When interstitial silicon in bixbyite indium sesquioxide (Ia-3) (+4 charge state, 1 × 10²⁰ defects per cm³, excluding phonon scattering by free carriers) is calculated with HSE06 (partly with r2SCAN force constants) + T-matrix and Boltzmann transport (remark: the same calculation in r2SCAN missed its lab check on dopants that give free carriers; the defect's scattering is probably a little low), the reduction of the lattice thermal conductivity at 300 K is 36 % and the added thermal resistivity at 300 K is 45 m K/kW.
When the band of the rock of CH3 bonded to C (mixed with the rock of CH2 bonded to C and Ru; the higher in wavenumber of 2 such; one mode per cell) at the reacting site after the step O-H* + Ru(EtCp)(dmpd) → O-Ru(dmpd)* + EtCpH (dmpd = 2,4-dimethylpentadienyl) on low-cristobalite SiO₂(101) (single-silanol coverage: 4.9 nm⁻²) (in-plane cell area of 1.6 nm²) is calculated with r2SCAN+rVV10 (remark: not checked against measurements; the product may have lower forms), the infrared intensity (per cell, field normal to the surface) is 18 km/mol.
When the gas-phase ligand exchange WH2F4 + SiH4 → WH3F3 + SiH3F is calculated with PBE0-D3(BJ)//ωB97X-D3(BJ) (remark: not checked against measurements; a structure keeps a stray imaginary mode), the activation enthalpy at 298 K (from separated reactants, singlet path) is 16.0 kJ/mol.
We ran r²SCAN on BAs (boron monoarsenide) (F-43m) ((111)[11-2] shear at a constant hydrostatic pressure of 4 GPa, other stress components relaxed, stress and strain relative to the hydrostatic state) and found that its true shear stress (at 42% shear strain) is 21.5 GPa, its true shear stress (at 45.5% shear strain) is 21.5 GPa, its true shear stress (at 49% shear strain) is 21.6 GPa, its true shear stress (at 52.5% shear strain) is 21.4 GPa and its true shear stress (at 56% shear strain) is 21.1 GPa.
We ran transition-state theory on r2SCAN+rVV10 with PBEsol's prefactor on an isolated Sb atom adsorbed at the B-type ledge of Rh(111) (triangular microfacet geometry) (remark: this method missed its lab check on barriers; the slab's magnetism may be an artefact) and found that its rate per path of hopping on the terrace (25 °C) is 1.2e+08 s⁻¹, its rate per path of hopping on the terrace (100 °C) is 8.3e+08 s⁻¹, its rate per path of hopping on the terrace (250 °C) is 7.8e+09 s⁻¹ and its rate per path of hopping on the terrace (400 °C) is 2.7e+10 s⁻¹.
We ran r2SCAN+rVV10 on antipolar orthorhombic (Pbca) HfO2 with Nd on 6.25% of the cation sites and compensating vacancies on 1.56% of the O sites (clamped to the polar phase's (111) plane at -2% biaxial strain, in its own lowest orientation, one quasi-random Hf30Nd2O63 cell) (remark: not checked against measurements) and found that its energy relative to the polar Pca21 film is -10.9 meV per formula unit.
When W-site Pt at an edge dislocation with b ∥ ⟨100⟩ in W (wolfram) (Im-3m) (b = ⟨100⟩, ξ ∥ ⟨011⟩, (011) glide plane, defect repeated periodically every 8.9 Å along the line) is calculated with PBEsol, the distance from Pt to its nearest atom (at the core) is 2.58 Å, the Löwdin charge of Pt (at the core) is 0.43 e, the distance of its best site from the core's centre is 1.6 Å and the excess Voronoi volume of its best site in the clean core is -5.7 %.
We ran r2SCAN+rVV10 on 4H-SiC(000-1), with one H on each top C atom, after adsorbing 6.1 HCl per nm² (0.98 nm² cell) (remark: a rebuilt layer, which a real surface needn't reach; from a provisional projection; on the hexagonally stacked one of this polytype's two terraces) and found that its mean Cl-Si ICOHP (added Cl bonded to 1 Si) is -7.38 eV and its mean Cl-Si bond order ICOBI (added Cl bonded to 1 Si) is 0.87.
We ran HSE06-D3(BJ)//r2SCAN+rVV10 on the reaction Zr(NEtMe)4 → Zr(NEtMe)3* + NEtMe* (dissociative adsorption) on bare Si(100), with buckled dimers (p(2×2)) (1.18 nm² cell) (remark: its k-points omit Γ, so the gap may be too wide) and found that its calculated gap of the thin slab with its surface states (before the step) is 0.80 eV, its highest occupied level of the slab (before the step, relative to vacuum) is -5.50 eV, its lowest unoccupied level of the slab (before the step, relative to vacuum) is -4.70 eV and its calculated gap of the thin slab with its surface states (with the products adsorbed) is 0.93 eV.
We ran PBEsol on the band of the Ru-O stretch of O bonded to Ru (one mode per cell) at the reacting site after the step RuO4 → RuO3* + O* on clean Ru(0001) (in-plane cell area of 1.0 nm²) (remark: the product may have lower forms) and found that its mean length of the stretching bonds is 1.673 Å.
When CH₃CH(CH₃)NH₂* on Al-terminated Ni₂Al₃(10-11) is calculated with r2SCAN+rVV10//rev-vdW-DF2 (remark: the same calculation in rev-vdW-DF2 missed its lab check), the adsorption energy (negative if bound) is -1.45 eV and the formation energy (against CH4(g), NH3(g) and H2(g)) is 0.89 eV.
When antipolar Pbca-ZrO₂ with 6.25% of the host cations replaced by lanthanum and 6.25% by tantalum (film constrained in plane to the (001) net of the polar phase, biaxially strained by 0%, own lowest-energy orientation, alloy modeled by one Zr₂₈La₂Ta₂O₆₄ SQS) is calculated with r2SCAN+rVV10, the effective coordination number of O is 3.3 and the mean bond length of O is 2.147 Å.
We ran r2SCAN+rVV10//rev-vdW-DF2 on Ni(CO)4 adsorbed on Si-terminated NiSi2(111) precovered with 5.2 CO per nm² (1.15 nm² cell) (remark: the same calculation in rev-vdW-DF2 missed its lab check on clean surfaces) and found that its adsorption energy (negative if bound) is -0.59 eV and its change in adsorption energy from the clean surface (positive if weaker) is -0.16 eV.
We ran rev-vdW-DF2 on r2SCAN+rVV10 geometries on the reaction C=C + NH3 → C(NH2)-CH of one molecule with one C=C bond in hydrogenated amorphous carbon (a-C:H) with 36% H (modelled as C96H54) (at one 1.32 Å bond picked as typical, with the attacked C bonded to 3 C, and the double bond's other C to 3 C at angles of 116° and 126° to the bond) (remark: the same calculation in r2SCAN+rVV10 missed its lab check on reaction energies; the glass is a bond-switching model) and found that its reaction energy (from the free gas and the empty glass, negative if favourable) is 1.34 eV.
We ran PBE0-D3(BJ)/SMD//B3LYP-D4 with no outer waters on the [AsO₂(C₂O₄)(OH)]²⁻ + 2 H⁺ + 2 e⁻ ⇌ [AsO(C₂O₄)(OH)]²⁻ + H₂O couple in water (ligand, in any protonation state: oxalate) (remark: the same calculation in ωB97M-V/SMD missed its lab check; the method's mean absolute error on like measurements is 0.38 V) and found that its standard reduction potential vs SHE is 0.45 V.
We ran r²SCAN on Mg segregated to the Ir(111)/Ru(0001) coherent interface (0.77 nm² of interface per solute atom, supercell with 1:1 surface cells, rotation angle 0°, in-plane strains in Ru of 0.5% and 0.5%) (remark: not checked against measurements; an idealized interface, with no sites tried inside the Ru) and found that its segregation energy from a substitutional site in bulk Ir (negative if bound) (most stable site) is 0.04 eV.
We ran binary-encounter-Bethe (BEB) theory on Hartree-Fock orbitals with an ωB97M-V threshold on gaseous LaMe (name: methyllanthanum) (remark: not checked against measurements; its ionization threshold is unsure) and found that its electron-impact ionization rate coefficient (Maxwellian electrons, kT = 2 eV) is 6.6e-15 m³/s.
We ran r2SCAN+rVV10 on the reaction Zr(CF3COO)2* + 2 F* → Zr vacancy + ZrF2(CF3COO)2(g) at a top Zr atom (originally bonded to 6 F) on β-ZrF₄ (100) surface (surface area of 1.54 nm² per cell) (remark: not checked against measurements) and found that its desorption energy of the etch product is 4.32 eV.
We ran binary-encounter-Bethe (BEB) theory on G0W0 levels//ωB97X-D3(BJ) on gaseous Si(NMe2) (name: (dimethylamido)silicon) (remark: not checked against measurements) and found that its electron-impact ionization rate coefficient (Maxwellian electrons, kT = 2 eV) is 1.2e-15 m³/s, its electron-impact ionization rate coefficient (Maxwellian electrons, kT = 3 eV) is 5.7e-15 m³/s, its electron-impact ionization rate coefficient (Maxwellian electrons, kT = 5 eV) is 2.6e-14 m³/s and its electron-impact ionization rate coefficient (Maxwellian electrons, kT = 10 eV) is 1e-13 m³/s.
We ran r²SCAN on an H atom (neighbours Ga at 1.73 Å (which has 4 O), In at 1.82 Å (4 O); nearest O at 2.34 and 2.49 Å) at an O vacancy with one H 4.3 Å away (charge -1; as H on metal; the missing O was bonded to 2 In and 1 Ga; the metals nearest to the vacant site are In at 1.8 Å, In at 2.0 Å, In at 2.2 Å, In at 2.3 Å and In at 3.8 Å) in amorphous In-Ga-O with In:Ga = 2:1 (remark: such values missed their lab check, which had only other elements; a learned potential made the glass; it may ionize in a larger cell; metals trap two of the electrons, and in HSE06 such forms are almost never as stable as charge +1) and found that its quadrupole coupling C_Q of ²H is 0.095 MHz and its field-gradient asymmetry η is 0.07.
We ran r²SCAN on an N atom (bonded to 3 Ta at 2.06 to 2.68 Å and 2 Hf at 2.10 to 2.15 Å; 0.8 Å from the defect's centre; 1.5 Å into the monoclinic HfO2(001) from the electrode's outer plane) at an O vacancy (1.9 Å into the monoclinic HfO2(001) from the electrode's outer plane) in a stack of TaN(001)/m-HfO₂(001)/TaN(001) MIM structure (remark: one small model of the interface; the stack has a lower, rebuilt form; atoms move off their sites) and found that its Bader charge of N (ground state) is -1.73 e and its gain of electrons on the atom with a core hole (in the bands within about 1 eV of the Fermi level) is 0.00.
When vacancy-compensated In-doped Pca2₁ ZrO₂, In on 6.25% of cation sites and vacancies on 1.56% of O sites ((111) film, -2% biaxial strain, Zr₃₀In₂O₆₃ SQS cell, homogeneous polarization switching via the tetragonal phase) is calculated with r2SCAN+rVV10 (remark: this method missed its lab check; real films switch at far lower fields), the intrinsic coercive field from the path's steepest slope (forward) is 7.6 MV/cm and the intrinsic coercive field from the path's steepest slope (backward) is 7.0 MV/cm.
When a Zn atom (bonded to 4 O; 3.67 Å from the defect) at an O vacancy holding one H (charge +1; as H on metal; the missing O was bonded to 1 Ga and 3 Zn; nearest metals Ga at 1.7 Å, Zn at 2.2 Å, Zn at 2.3 Å, Zn at 2.6 Å and Zn at 3.4 Å) in amorphous Ga-Zn-O with Ga:Zn = 1:2 is calculated with LAK on r2SCAN geometries (remark: such values missed their lab check; a learned potential made the glass), the quadrupole coupling C_Q of ⁶⁷Zn is -11.4 MHz.
We ran PBEsol on the band of the bend of OH bonded to two Zn (the higher in wavenumber of 2 such; one mode per cell) at the reacting site after the step O-H* + MoO2Cl2 → O-MoO2Cl* + HCl on amorphous InGaZnO4 with 6.9 OH per nm² (1.2 nm² cell) (remark: not checked against measurements; one small patch, and a learned potential made the glass; the product may have lower forms) and found that its infrared intensity (per cell, field normal to the surface) is 0.2 km/mol.
We ran BEEF-vdW on rev-vdW-DF2 geometries on an ordered monolayer of the carboxylic acid C12H25NO2 (R-COOH → RCOO* + ½ H2, R = 11-aminoundecyl) on clean Cu(100) (Γ = 5.26 molecules nm⁻², 2/cell) (remark: not checked against measurements) and found that its reaction energy per molecule (from the uncoated surface and the gas, negative if favourable) is -1.31 eV and its work function of the uncoated surface is 4.74 eV.
We ran r²SCAN on a Ga atom (neighbours O at 1.81, 1.82, 1.89 and 2.05 Å; nearest metal Zn at 2.81 Å; 2.94 Å from the defect) at an O vacancy (charge +2; the missing O was bonded to 2 Ga and 1 Zn; nearest metals Zn at 2.4 Å, Ga at 2.5 Å, Ga at 2.8 Å, Ga at 2.9 Å and Zn at 3.3 Å) in amorphous Ga-Zn-O with Ga:Zn = 2:1 (remark: not checked against measurements; a learned potential made the glass; without the cell's charged background, about 0.2 eV higher per unit of positive charge; with the core hole its sign may differ) and found that its initial-state Ga 1s binding-energy shift (relative to its element's mean in the defect-free film) is 0.55 eV and its initial-state Ga 1s binding-energy shift (relative to the same atom without the defect) is 0.62 eV.
When an additional zirconium atom in the amorphous Ni₆₀Nb₄₀ matrix (atom relaxed after insertion at the largest voids, unweighted mean over sites) is calculated with RPBE on r2SCAN geometries (remark: the same calculation in r2SCAN missed its lab check; a learned potential made the glass; other atoms move most in some hops; single hops understate the barrier to diffusion), the barrier of the easiest single hop is 1.45 eV.
When the reaction Hf-O + CH3OH → Hf-OCH3 + H-O of one molecule with one Hf-O bond in HfSiO₄ in non-crystalline form (attack at the Hf of one HfO7 unit, on a typical 2.19 Å bond whose leaving O is linked to 1 Si and 2 Hf at 87° and 136° to it) is calculated with r2SCAN+rVV10 (remark: not checked against measurements; a learned potential made the glass; other bonds change too; the search is unsure in glasses with a metal), the energy of the molecule beside the bond before it reacts (relative to the free gas and the empty glass) is -1.12 eV.
When gaseous Nb(tBu)Cl4 (name: (tert-butyl)tetrachloroniobium) is calculated with ωB97X-D3(BJ), the zero-point energy is 3.471 eV.
We ran transition-state theory on RPBE//r2SCAN+rVV10 on the etch step (*Ge)GeHF2 + HCl(g) → *GeH + GeHClF2(g) (HCl breaking the last Ge-Ge back bond) on Ge(111), with one H on each top Ge atom (1.25 nm² cell) (remark: r2SCAN+rVV10 missed its lab check on barriers) and found that its log10 of the rate of crossing the barrier in s⁻¹ (from the gas at 1 Torr, per free site, 25 °C) is -26.6, its log10 of the rate of crossing the barrier in s⁻¹ (from the gas at 1 Torr, per free site, 250 °C) is -13.9 and its log10 of the rate of crossing the barrier in s⁻¹ (from the gas at 1 Torr, per free site, 600 °C) is -6.9.
When an O atom (neighbours Ga at 1.80 Å (which has 4 O), Ga at 1.88 Å (4 O), Zn at 1.95 Å (5 O)) in amorphous Ga-Zn-O with Ga:Zn = 1:1 (melt-quench model no. 4, without defects, 1 eV smearing, energy calibration from the experimental ZnO peak position) is calculated with LAK with a full core hole on r2SCAN geometries (remark: such values missed their lab check; a learned potential made the glass), the onset of the O K-edge absorption (where the cross-section reaches 0.25 Mb) is 532.81 eV, the centroid of the O K-edge absorption (over 528 to 548 eV) is 538.94 eV, the peak energy of the O K-edge absorption (1st of 4 peaks) is 534.9 eV, the peak energy of the O K-edge absorption (2nd of 4 peaks) is 537.1 eV, the peak energy of the O K-edge absorption (3rd of 4 peaks) is 539.2 eV and the peak energy of the O K-edge absorption (4th of 4 peaks) is 543.2 eV.
We ran HSE06 on nitrogen incorporated in place of oxygen in an amorphous oxide of In, Ga and Zn in the atomic ratio 2:3:1 (original O-site coordination: 1 Ga + 3 In at 1.98, 2.14, 2.20 and 2.28 Å, respectively) (remark: a learned potential made the glass; not checked against measurements, and a related check on crystals missed; a single hole may be bound too weakly; one site in one model) and found that its effective correlation energy U is -1.88 eV.